HSE06 ΔSCF on r²SCAN+rVV10 geometries predicts that a C atom (in C6H18HfN3; bonded to 3 H and N; one of 6 alike) of the adsorbed product of the step N-H* + HfCp(NMe2)3 → N-Hf(NMe2)3* + CpH on β-Si3N4(0001) (6.0 NH2/nm², 6.0 NH/nm²) (coverage 0.67 per nm²) (remark: not checked against measurements; the product may have lower forms) has a C 1s binding energy shift vs. C bound to 3 H and N in HfCp(NMe2)3 vapor of -1.54 eV. ωB97M-V//ωB97X-D3(BJ) predicts that the gas-phase dissociative electron attachment e⁻ + ZnEt2(OH2) → ZnEt(OH2) + C2H5⁻ (remark: not checked against measurements) has a thermochemical reaction threshold ΔE(0 K) of 3.17 eV. transition-state theory on r²SCAN+rVV10 predicts that the reaction BuPO3H2 → O2P(OH)Bu* + H* (by O-H scission, opening one of the surface's Si-Si bonds; BuPO3H2 = butylphosphonic acid) on Si(100)-(2×1) with H-Si-Si-H surface dimers (one H per dimer atom) (1.18 nm² cell, gas at 10 Pa) (remark: this method missed its lab check on sticking probabilities; a lower path may exist; the product can fall back, so it assumes a further step that takes 1 s; with estimated vibrations) has a base-10 logarithm of the per-site net rate in s⁻¹ at 150 °C, assuming no competing reactions of -7.7, a base-10 logarithm of the per-site net rate in s⁻¹ at 250 °C, assuming no competing reactions of -6.8, a base-10 logarithm of the per-site net rate in s⁻¹ at 350 °C, assuming no competing reactions of -6.7 and a base-10 logarithm of the per-site net rate in s⁻¹ at 450 °C, assuming no competing reactions of -7.8. r²SCAN+rVV10 predicts that a wurtzite-type GaN(0001) capacitor with O-terminated IrO2(101) electrodes at zero bias (8 cation planes thick, rutile IrO2 strained to fit the film, single domain) (remark: not checked against measurements; the electrode is strained by up to 5.6%; an interface reacted) has an out-of-plane internal field E_int in the film (positive if parallel to the polarization) of 3.5 MV/cm. LAK on r²SCAN geometries gives lutetium-doped R3m InGaZnO4 with a dopant concentration of 3.1×10²¹ cm⁻³ (25% of the zinc sites) (crystal with Ga and Zn in separate layers, periodic array of neutral dopants, at the undoped r2SCAN lattice, no spin-orbit coupling) (remark: not checked against measurements) a Fermi level position above the conduction band edge of the undoped host in the rigid-band approximation (RBA) at the same electron count of 1.952 eV and a density of states at the Fermi energy for a rigid-band model of the pristine host with equal electron density of 3.4e+21 per eV per cm³. LC-ωPBE-D3(BJ)/SMD//B3LYP-D4 with no outer waters predicts that the aqueous conversion of [In(C2F3O2)(H2O)5]²⁺ (octahedral, singlet, ligand bound by 1 carboxyl O) to [In(C2F3O2)(H2O)6]²⁺ (pentagonal bipyramidal, singlet, ligand bound by 1 carboxyl O) (balanced by liquid water; ligand, in any protonation state: trifluoroacetate) (remark: not checked against measurements) has a standard Gibbs energy change at 25 °C of 25.1 kJ/mol. r2SCAN gives tetragonal Hf4CuP in P4/mcc (r2SCAN structure) a ballistic conductance per unit area across the (001) plane of 0.526 ×10¹⁵ S/m², a ballistic conductance per unit area across the (100) plane of 0.400 ×10¹⁵ S/m², a ballistic conductance per unit area across the (110) plane of 0.408 ×10¹⁵ S/m², a ballistic conductance per unit area across the (101) plane of 0.501 ×10¹⁵ S/m² and a ballistic conductance per unit area across the (111) plane of 0.492 ×10¹⁵ S/m². r²SCAN+rVV10 predicts that ZrO2:Sr (Pca2₁, 3.12% cation-site substitution, 1.56% of O sites vacant for charge balance) ((111) film at 0% biaxial strain, one quasi-random Zr31SrO63 cell, uniform polarization reversal through the tetragonal structure) (remark: this method missed its lab check; real films switch at far lower fields) has an Ec (intrinsic, max. path slope, forward) of 8.5 MV/cm and a backward intrinsic coercive field (maximum-slope estimate from the switching path) of 4.9 MV/cm.